DFT results

Formula & Space group & Functional & Average DOS within approximately ±0.4 eV of the Fermi level [states/eV per atom] & Spin polarization near EF [%] & Largest atomic spin magnetic moment [μ_B] \\
\hline
Zr3VS8 & P2/m & DFT-LDA & 0.339 & 58.50 & 0.948 \\